Formula	Space group	Case	Functional	Remark	Result
orthorhombic InAlGa₂P₄	Pmm2	-	B1WC	-	V/N 21.2 Å^3/atom
trigonal BiTeF	P3m1	uniaxially strained by +1.6% along [11-20]	SevenNet-0+D3(BJ) (machine-learned potential)	doubtful: it relaxed to a cell whose proportions differ from the given one's by over 8%; without LO-TO splitting	highest Γ-point phonon frequency 171 cm^-1
F	R-3m	at 4 GPa	r2SCAN+D3(BJ)	doubtful: two programs disagree under rVV10	calculated E_g (direct) 2.977 eV
hexagonal RuB	P-6m2	-	rev-vdW-DF2	without LO-TO splitting	highest Γ-point phonon frequency 539 cm^-1
tetragonal NbF₄	I4/mmm	-	HSE06+D3(BJ)	-	calculated E_g 0.00 eV
BaAu2SnTe2Se2	C2	-	hybrid DFT (HSE06)	doubtful: two programs disagree under PBEsol	unit-cell parameter b 8.630 Å
MnIrPtAl	F-43m	-	MACE-MPA-0 (machine-learned potential)	doubtful: the cell is unstable against strain in DFT	elastic modulus C11 197.3 GPa; elastic modulus C12 227.2 GPa; elastic modulus C44 104.1 GPa
InGa2AlAs4	Amm2	-1% uniaxial strain along [100]	hybrid DFT (HSE06)	-	cell length a 4.051 Å; unit-cell parameter b 8.186 Å; lattice constant c 11.65 Å; theoretical density 4.994 g/cm3; mean nearest-neighbour distance 2.477 Å; smallest first-neighbour distance of gallium 2.445 Å
trigonal Zr₃C₂	P-3m1	-	PET-MAD-S 1.6 (machine-learned potential)	-	G_H 74.09 GPa; Hill-averaged Young's modulus 183.9 GPa; elastic modulus C11 288.2 GPa; elastic modulus C12 72.97 GPa; elastic modulus C13 47.26 GPa; elastic modulus C33 185.8 GPa
CsKBr2	R-3m	at 3 GPa	DFT (r2SCAN)	-	V/N 36.1 Å^3/atom
orthorhombic CdHg₂ZnTe₄	Amm2	-	DFT (LDA)	-	transverse wave speed c_T in a polycrystalline solid 1.531 km/s; Debye temperature from elastic constants 161.2 K
tetragonal SrCo₂In₂	I4/mmm	-	PET-OMat-S (machine-learned potential)	-	bulk modulus B 60 GPa